Computed values

Task: estimate the rev-vdW-DF2 result for the band of the skeletal bend at CH bonded to two C and Pt (mixed with the skeletal bend at C bonded to three C and Pt; the lower in wavenumber of 2 such; one mode per cell) at the reacting site after the step Pt(MeCp)Me3 → Pt(MeCp)Me2* + Me* on Ru(0001), with a quarter layer of O in hcp hollows (2×2) (1.0 nm² per periodic cell) (remark: not checked against measurements; the product may have lower forms).
Answer: out-of-plane IR intensity per cell 3.8 km/mol

Q: What does r2SCAN+rVV10 give for the band of the bend of OH bonded to two Al (the highest in wavenumber of 3 such; one mode per cell) at the reacting site before the step O-H* + SiPh(OMe)3 → O-SiPh(OMe)2* + MeOH on hydroxyl-covered (0001) face of alpha-Al$_2$O$_3$ with 15.3 bridged OH groups/nm² (1.4 nm² per periodic cell) (remark: not checked against measurements)?
A: The out-of-plane IR intensity per cell is 2.7 km/mol.

Task: estimate the PBEsol result for the band of the symmetric C-H stretch of CH3 bonded to O (one mode per cell) at the reacting site before the step OMe* + H* → MeOH (earlier: MeOH dissociates at a bond to H) on pristine Mo(110) (1.1 nm² per periodic cell) (remark: not checked against measurements).
Answer: out-of-plane IR intensity per cell 17 km/mol

Task: estimate the PBEsol result for the band of the Si-H stretch of SiH bonded to three Si (2 modes per cell) beside the reacting site before the step SiHCl3(g) → SiHCl2* + Cl* (at two bonded surface atoms (bare Ge and bare Ge)) on otherwise H-saturated Si(110) surface (1.3 nm² per periodic cell) (remark: not checked against measurements; rough, from few k-points).
Answer: IR band intensity per simulation cell (sum over both field directions parallel to the surface) 150 km/mol

Q: What does rev-vdW-DF2 give for the band of the bend of OH bonded to Ga (mixed with the bend of OH bonded to two Zn; the lower in wavenumber of 2 such; one mode per cell) at the reacting site before the step O-H* + O-AlCl2* → (O)2AlCl* + HCl (earlier: AlCl3 monomer binds at O-H and loses Cl as HCl) on a-InGaZnO$_4$ surface at a coverage of 6.9 OH/nm² (1.2 nm² per periodic cell) (remark: not checked against measurements; one small patch, and a learned potential made the glass; other bonds also changed, which the equation doesn't show)?
A: The out-of-plane IR intensity per cell is 0.2 km/mol.

Task: estimate the PBEsol result for the band of the O-H stretch of hydrogen-bonded OH bonded to Mo (one mode per cell) at the reacting site before the step O-MoCl3(OH)* + H2O → O-MoCl2(OH)2* + HCl (earlier: MoCl5 binds at O-H and loses Cl as HCl, then H2O replaces the grafted group's Cl with OH, releasing HCl) on α-cristobalite SiO2(101) with 4.9 single silanols per nm² (1.6 nm² cell) (remark: not checked against measurements).
Answer: out-of-plane IR intensity per cell 250 km/mol

Q: What does PBEsol give for the band of the torsion of CH3 bonded to N (mixed with the skeletal bend at Hf bonded to three N and two O; 3 modes per cell) at the reacting site after the step O-H* + Hf(NMe2)4 → O-Hf(NMe2)3* + HNMe2 on AlN(10$\bar{1}$0) surface with each top-layer Al capped by one OH and each top-layer N by one H (0.9 nm² per periodic cell) (remark: not checked against measurements; the product may have lower forms; less sure, as it couples to atoms that were held)?
A: The out-of-plane IR intensity per cell is 15 km/mol.

Q: What does r2SCAN+rVV10 give for the band of the rock of CH3 bonded to Si (mixed with the antisymmetric Si-C stretch of CH3 bonded to Si; the 2nd highest in wavenumber of 3 such; 2 modes per cell) at the reacting site after the step O-H* + SiMe3(NMe2) → O-SiMe3* + HNMe2 on hydroxylated m-ZrO$_2$(001) with 7.5 bridging OH/nm² (1.1 nm² per periodic cell) (remark: not checked against measurements; the product may have lower forms)?
A: The out-of-plane IR intensity per cell is 3.5 km/mol.

Task: estimate the PBEsol result for the band of the As-H stretch of AsH bonded to three Ga (6 modes per cell) on GaAs(110) surface with each top-layer Ga capped by one OH and each top-layer As by one H (1.4 nm² per periodic cell) (remark: not checked against measurements).
Answer: out-of-plane IR intensity per cell 12 km/mol

Task: estimate the PBEsol result for the band of the Hf-Cl stretch of Cl bonded to Hf (one mode per cell) at the reacting site after the step HfCl4 → HfCl3* + Cl* on bare rutile SnO2(110) (1.3 nm² cell) (remark: not checked against measurements; the product may have lower forms).
Answer: out-of-plane IR intensity per cell 33 km/mol

Task: estimate the r2SCAN+rVV10 result for the band of the rock of CH3 bonded to N (the highest in wavenumber of 3 such; one mode per cell) at the reacting site after the step SiMe3(NMe2) → SiMe3* + NMe2* on W(110) with 0.5 ML O in threefold hollows, (2×1) (1.1 nm² per periodic cell) (remark: not checked against measurements; the product may have lower forms).
Answer: out-of-plane IR intensity per cell 2.4 km/mol

Q: What does PBEsol give for the band of the antisymmetric N-H stretch of weakly hydrogen-bonded NH2 bonded to Hf and Si (the lower in wavenumber of 2 such; one mode per cell) at the reacting site before the step N-HfCl(NH2)2* + NH3 → N-Hf(NH2)3* + HCl (earlier: HfCl4 binds at N-H and loses Cl as HCl, then NH3 replaces the grafted group's Cl with NH2, releasing HCl (twice)) on β-Si$_3$N$_4$(0001) covered with NH$_2$ (6.0 nm⁻²) and NH (6.0 nm⁻²) (1.5 nm² per periodic cell) (remark: not checked against measurements; rough, from few k-points)?
A: The IR band intensity per simulation cell (sum over both field directions parallel to the surface) is 160 km/mol.

Q: What does PBEsol give for the band of the bend of SH bonded to Ge (the higher in wavenumber of 2 such; one mode per cell) at the reacting site before the step S-H* + HfCl4 → S-HfCl3* + HCl on Ge(100)-(2×1), with one SH and one H on each dimer, and every SH on the same side of the row (1.3 nm² cell) (remark: not checked against measurements; rough, from few k-points)?
A: The IR band intensity per simulation cell (sum over both field directions parallel to the surface) is 130 km/mol.

Task: estimate the PBEsol result for the band of the antisymmetric deformation of CH3 bonded to N (the higher in wavenumber of 2 such; 3 modes per cell) at the reacting site after the step Si-H* + Hf(NEtMe)4 → Si-Hf(NEtMe)3* + HNEtMe on H-passivated Si$_{0.5}$Ge$_{0.5}$(100)-2×1 surface with one H atom per dimer atom (1.2 nm² per periodic cell) (remark: not checked against measurements; one random arrangement of the alloy; the product may have lower forms; rough, from few k-points).
Answer: IR band intensity per simulation cell (sum over both field directions parallel to the surface) 25 km/mol

Task: estimate the rev-vdW-DF2 result for the band of the antisymmetric Si-C stretch of CH3 bonded to Si (mixed with the rock of CH3 bonded to Si; 2 modes per cell) at the reacting site after the step SiMe3(NMe2) → SiMe3* + NMe2* on pristine Rh(111) (1.0 nm² per periodic cell) (remark: not checked against measurements; the product may have lower forms).
Answer: out-of-plane IR intensity per cell 0.1 km/mol

Task: estimate the r2SCAN+rVV10 result for the band of the Si-H stretch of SiH bonded to two Ge and Si (one mode per cell) at the reacting site after the step SiH3CH3(g) → SiH2CH3* + H* (at the two atoms of one dimer (bare Si and bare Si)) on adsorbate-free Si$_{0.25}$Ge$_{0.75}$(001)-2×1 (2.5 nm² per periodic cell) (remark: not checked against measurements; the product may have lower forms).
Answer: out-of-plane IR intensity per cell 13 km/mol

Task: estimate the PBEsol result for the band of the Mo-O stretch of O bonded to Mo and Ti (the higher in wavenumber of 2 such; one mode per cell) at the reacting site after the step MoO2Cl2 → MoO2Cl* + Cl* on bare (100) facet of TiN (1.2 nm² per periodic cell) (remark: not checked against measurements; the product may have lower forms).
Answer: out-of-plane IR intensity per cell 13 km/mol

Task: estimate the r2SCAN+rVV10 result for the band of the Hf-O stretch of OH bonded to Hf and two La (mixed with the skeletal bend at La bonded to eight O; bend of OH bonded to three La; one mode per cell) at the reacting site before the step O-H* + O-HfCl3* → (O)2HfCl2* + HCl (earlier: HfCl4 binds at O-H and loses Cl as HCl) on hydroxylated hexagonal La$_2$O$_3$(0001) with 10.0 × 10¹⁴ OH per cm² (1.2 nm² per periodic cell) (remark: not checked against measurements; one of several forms of this termination).
Answer: out-of-plane IR intensity per cell 2.4 km/mol

Q: What does rev-vdW-DF2 give for the band of the Hf-F stretch of F bonded to Hf and W (mixed with the symmetric Hf-O stretch of OH bonded to two Hf; the higher in wavenumber of 2 such; 2 modes per cell) at the reacting site after the step O-H* + WF6 → O-WF5* + HF on hydroxylated monoclinic HfO2(-111), with 2.3 terminal OH and 2.3 bridging OH per nm² (1.3 nm² cell) (remark: not checked against measurements; other bonds also changed, which the equation doesn't show; the product may have lower forms; less sure, as it couples to atoms that were held)?
A: The out-of-plane IR intensity per cell is 52 km/mol.